Simulation summary

Ta₇Cr₆, thin film exposing the (101̄1) face, thickness ≈ 8 Å, W substituted for the outermost Cr by HSE06 -> electron work function 4.10 eV
Sc₃N₂ (P3̄m1, No. 164), neutral interstitial hydrogen, in the scandium-rich limit, using a cell of 35 atoms by PET-OMat-S (machine-learned potential) -> ΔE_f -0.80 eV
In5P4Sb (Imm2), (100) surface, 8.5 Å film by PBEsol -> surface energy γ 0.59 J m⁻²
ordered W₁.₅Mo₀.₅Cr(110) surface (P4/mmm, No. 123), film thickness 8.6 Å by r2SCAN -> electron work function 4.82 eV
Hg2Zn5S6Te (R3m), Br substituting for S (site 2 of 6), 1 in 18 by r2SCAN -> substitution energy E_sub 0.42 eV
Y6MnAs2 (P-62m), (10-10) surface, 6.7 Å film by MACE-MPA-0 (machine-learned potential) -> surface energy γ 0.75 J m⁻²
Ta₅W(110) surface (P4/mmm, No. 123), film thickness 4.6 Å by PBEsol -> surface energy γ 2.78 J m⁻²
strontium metavanadate (C2/m, No. 12), silver incorporated on the strontium sublattice, substitution level 1/6 by r2SCAN -> a 9.300 Å, length of lattice vector b 3.621 Å, lattice parameter c 7.290 Å, avg. dopant–NN distance (6 neighbors) 2.304 Å, per-atom volume change ΔV/V_0 -1.587 %
Fe₅Ni₇(100) surface (C2/m, No. 12), film thickness 10.5 Å by HSE06 -> theoretical bandgap 0.00 eV
ordered Si₀.₅Ge₀.₅ (R3, No. 146), magnesium incorporated on the silicon sublattice (site 3 of 4), substitution level 1/24 by AM05 (remark: doubtful: it includes the strain energy of another functional's geometry) -> substitution energy E_sub 1.58 eV
Si₆CSn₂Ge₃ (C2, No. 5) by PBEsol -> average volume per atom 20.5 Å³ per atom
InGeTe₃ (P3̄1m, No. 162) by rev-vdW-DF2 -> Hill-averaged shear modulus G_H 13.86 GPa, isotropic Young's modulus in the Voigt–Reuss–Hill (VRH) scheme 35.19 GPa, elastic stiffness coefficient c11 67.86 GPa, elastic stiffness coefficient c12 23.15 GPa, elastic stiffness coefficient c13 11.65 GPa, elastic stiffness coefficient c33 27.45 GPa
Ti₃SiO (Cmcm, No. 63), arsenic incorporated on the silicon sublattice, substitution level 1/6 by HSE06 -> substitution energy E_sub -0.35 eV
U2SbN2 (I4/mmm) by PBEsol -> formation energy per atom -1.19 eV atom⁻¹
ordered Cd₀.₅Hg₀.₅S(112̄0) surface (R3m, No. 160), film thickness 6.2 Å by r2SCAN -> electron affinity (EA) 4.31 eV
Sc₂CrReCSi₂ (P1, No. 1) by PBEsol -> average volume per atom 14.6 Å³ per atom
Ti3Sn (Pm-3m), Na substituting for Sn, 1 in 8 by PBEsol -> substitution energy E_sub 3.70 eV
PtTeCl₂ (P1̄, No. 2) by HSE06 -> theoretical bandgap 1.85 eV
barium iridium trioxide (C2/c, No. 15), scandium incorporated on the barium sublattice (10-fold site), substitution level 1/6 by optB88-vdW (remark: doubtful: it includes the strain energy of another functional's geometry) -> substitution energy E_sub 0.06 eV
TiTa₂V₃C₃ (P3m1, No. 156), nitrogen incorporated on the carbon sublattice (site 2 of 3), 8.33% N substitution by r2SCAN -> a 2.989 Å, lattice parameter c 14.14 Å, avg. dopant–NN distance (6 neighbors) 2.095 Å, per-atom volume change ΔV/V_0 -0.263 %
MnPd₄(001) surface (I4/m, No. 87), film thickness 5.9 Å by r2SCAN (remark: not the ground state) -> DOS near E_F (about ±0.2 eV) 0.909 states/eV per atom, spin polarisation in the vicinity of the Fermi level -1.69 %, largest atomic spin magnetic moment 4.413 Bohr magnetons
Rb₂NbCl₆ (Fm3̄m, No. 225), neutral niobium interstitial, 36-atom supercell by r2SCAN -> maximum host-atom displacement 0.139 Å
Pd₃Se₂ (Cmcm, No. 63) by PBEsol -> DOS near E_F (about ±0.4 eV) 0.600 states/eV per atom
Rh₈Ni(001) surface (I4/mmm, No. 139), film thickness 3.8 Å by HISS (remark: doubtful: it includes the strain energy of another functional's geometry) -> surface energy γ 2.67 J m⁻²